Simulation summary

AlH$_{6}$LiTl$_{2}$ (Fm$\bar{3}$m) by PBEsol -> refractive index n (λ = 193 nm) 0.983, extinction coefficient at 193 nm 2.127, directionally averaged long-wavelength refractive index 2.814, birefringence n$_{∥}$ − n$_{⊥}$ relative to the optic axis 0.000
RuSiZr (P$\bar{6}$2m) by r2SCAN -> refractive index n (λ = 193 nm) 1.772, extinction coefficient at 193 nm 1.797
GeHfO$_{3}$ (P4mm) by PBEsol (remark: doubtful: two programs disagree under PBEsol) -> refractive index n (λ = 193 nm) 2.169
Ag$_{5}$Mg$_{4}$Ta (P4/mmm) by r2SCAN (remark: doubtful: two programs disagree under PBEsol) -> refractive index n (λ = 193 nm) 0.983
ZrPt6Cu (P4/mmm), at 16 GPa by PBEsol (remark: doubtful: two programs disagree under PBEsol) -> refractive index n (λ = 193 nm) 1.287
HgPbSe (P4/nmm) by MGGAC -> refractive index n (λ = 193 nm) 0.780, extinction coefficient at 193 nm 1.720
Ga4AlP5 (I-4m2), at 3 GPa by DD-r2SCANH (remark: doubtful) -> refractive index n (λ = 193 nm) 2.126
hafnium germanate (Cmmm) by r2SCAN (remark: doubtful: two programs disagree under PBEsol) -> refractive index n (λ = 193 nm) 2.849
AlInO$_{8}$W$_{2}$ (P$\bar{3}$m1) by PBEsol -> refractive index n (λ = 193 nm) 2.047, directionally averaged long-wavelength refractive index 1.869, birefringence n$_{∥}$ − n$_{⊥}$ relative to the optic axis -0.068
Cu$_{3}$Nb$_{2}$ (P4/nmm) by MS-PBEl -> refractive index n (λ = 193 nm) 1.257, extinction coefficient at 193 nm 2.257
L12 Pd$_{3}$Sn (Pm$\bar{3}$m) by r2SCAN (remark: doubtful: two programs disagree under PBEsol) -> refractive index n (λ = 193 nm) 1.444
VPtS3Se (Pm) by rev-vdW-DF2 -> refractive index n (λ = 193 nm) 1.582, extinction coefficient at 193 nm 1.617
Al$_{2}$MgSiZn (I4mm) by r2SCAN (remark: doubtful) -> refractive index n (λ = 193 nm) 0.364
AlAu$_{2}$GaY (P4/nmm) by PBEsol (remark: doubtful: two programs disagree under PBEsol) -> refractive index n (λ = 193 nm) 0.974
LiO$_{8}$P$_{3}$ (C2/m) by PBEsol -> refractive index n (λ = 193 nm) 1.965, extinction coefficient at 193 nm 0.136, directionally averaged long-wavelength refractive index 1.625
AsBa$_{2}$Cs$_{2}$P (P4mm) by PBEsol (remark: doubtful) -> refractive index n (λ = 193 nm) 1.154
GeHgSr$_{2}$ (P4/mmm), P4/mmm order with 33% unlike pairs by PBEsol -> refractive index n (λ = 193 nm) 0.774
Al$_{2}$SSe$_{3}$Tl$_{2}$ (Pm) by mBEEF (remark: doubtful) -> refractive index n (λ = 193 nm) 1.859
Hf$_{4}$Ni$_{5}$Y (P4/mmm) by r2SCAN -> refractive index n (λ = 193 nm) 1.448
As$_{4}$BiLa$_{5}$ (I4/mmm), -3% uniaxial strain along [110] by v2-sregTM (remark: doubtful) -> refractive index n (λ = 193 nm) 1.349
Na$_{2}$Se$_{4}$SiZn (I$\bar{4}$2m) by PBEsol -> refractive index n (λ = 193 nm) 2.065, extinction coefficient at 193 nm 1.630, directionally averaged long-wavelength refractive index 2.289
MgHg5SeTe5 (P3m1), -0.75% uniaxial strain along [1-100] by PBEsol -> refractive index n (λ = 193 nm) 1.311, extinction coefficient at 193 nm 2.108
Pd9CuSn2 (P4/mmm) by r2SCAN (remark: doubtful: two programs disagree under PBEsol) -> refractive index n (λ = 193 nm) 1.272
AgCuHf$_{2}$K$_{2}$Te$_{6}$ (Amm2) by r2SCAN (remark: doubtful: two programs disagree under PBEsol) -> refractive index n (λ = 193 nm) 1.929
CaPRh (P4$_{2}$/mmc) by r2SCAN -> refractive index n (λ = 193 nm) 1.794, extinction coefficient at 193 nm 1.262
Au$_{4}$Ge (P4/nbm) by r2SCAN (remark: doubtful: two programs disagree under PBEsol) -> refractive index n (λ = 193 nm) 1.317
InB3NP3 (Pm) by r2SCAN -> refractive index n (λ = 193 nm) 1.607, extinction coefficient at 193 nm 2.084
CdSSeSn (P2/m), -2.4% biaxial strain in the (001) plane, other dimensions held by r2SCAN -> refractive index n (λ = 193 nm) 1.098, extinction coefficient at 193 nm 1.998
CoSiTa (P$\bar{4}$2m) by LDA (remark: doubtful) -> refractive index n (λ = 193 nm) 1.387
Cs$_{3}$FS (Pm$\bar{3}$m) by PBEsol -> refractive index n (λ = 193 nm) 1.687, extinction coefficient at 193 nm 0.420, directionally averaged long-wavelength refractive index 1.965, birefringence n$_{∥}$ − n$_{⊥}$ relative to the optic axis 0.000
ClCsF$_{6}$ (R$\bar{3}$m) by PBEsol (remark: doubtful: two programs disagree under PBEsol) -> refractive index n (λ = 193 nm) 2.568, extinction coefficient at 193 nm 0.050
Al$_{3}$In$_{3}$PSb$_{5}$ (Pmm2), on the lattice of In3Ga3PSb5 by PBEsol (remark: doubtful) -> refractive index n (λ = 193 nm) 0.440